Calculated properties

alpha-Al2O3 (R-3c), Si(Al)-Cl(O), charge +1, spin 1/2, about C1 symmetry, nucleus: O with 3 Al at 1.81 to 1.92 Å, 2.46 Å from the atom with the most spin | r2SCAN on HSE06 geometries (remark: this charge is never the stable one) | ¹⁷O quadrupole coupling constant: 2.72 MHz | N↑ − N↓ in the atom's Voronoi cell: 0.062 electrons
monoclinic ZrO2 (P2_1/c), In(Zr), charge +1, spin 1, about C1 symmetry, nucleus: O with 3 Zr at 2.10 to 2.17 Å and 1 O at 2.32 Å, 5.07 Å from the atom with the most spin | r2SCAN on HSE06 geometries (remark: a lower, rearranged state exists) | ¹⁷O quadrupole coupling constant: -4.73 MHz | N↑ − N↓ in the atom's Voronoi cell: 0.305 electrons
hafnon (HfSiO4), H(i)-Al(Si), charge -1, spin 1/2, about C1 symmetry, nucleus: O with 1 Al at 1.74 Å and 2 Hf at 2.04 to 2.15 Å, 2.13 Å from the atom with the most spin | r2SCAN on HSE06 geometries (remark: this charge is never the stable one) | ¹⁷O quadrupole coupling constant: 1.20 MHz | N↑ − N↓ in the atom's Voronoi cell: 0.055 electrons
monoclinic HfO2, Zr(Hf)-W(Hf), charge 0, spin 1, about C1 symmetry, nucleus: O with 1 Zr at 2.04 Å, 1 W at 2.05 Å and 1 Hf at 2.11 Å, 2.05 Å from the atom with the most spin | r2SCAN on HSE06 geometries | ¹⁷O quadrupole coupling constant: -2.69 MHz | N↑ − N↓ in the atom's Voronoi cell: 0.086 electrons
ordered Hf0.5Zr0.5O2 (Pc), Sr(Hf)-La(Zr), polar orthorhombic phase, Hf and Zr in alternate (001) planes, charge 0, spin 1/2, about C1 symmetry, nucleus: O with 1 Zr at 2.03 Å, 1 Hf at 2.07 Å, 1 O at 2.26 Å and 1 La at 2.59 Å, 2.26 Å from the atom with the most spin | r2SCAN on HSE06 geometries (remark: the defect's images may have set the spin's place) | ¹⁷O quadrupole coupling constant: -6.75 MHz | N↑ − N↓ in the atom's Voronoi cell: 0.416 electrons
tetragonal O4 Si1 Zr1 (I4_1/amd), V(O)-La(Zr), charge -2, spin 1/2, about Cs symmetry, nucleus: O with 1 Si at 1.72 Å and 2 Zr at 2.08 to 2.21 Å, 4.37 Å from the atom with the most spin, mean of 2 alike | r2SCAN on HSE06 geometries (remark: the sign means little, as η is near 1) | ¹⁷O quadrupole coupling constant: 2.10 MHz
tetragonal SrTiO3 (I4/mcm), Re on Ti's site, charge +1, spin 1, about C1 symmetry, nucleus: O with 1 Re at 1.93 Å, 1 Ti at 2.04 Å and 2 Sr at 2.69 to 2.70 Å, 1.93 Å from the atom with the most spin | r2SCAN on HSE06 geometries (remark: some of the distortion may be the host's own) | ¹⁷O quadrupole coupling constant: -2.19 MHz | N↑ − N↓ in the atom's Voronoi cell: 0.066 electrons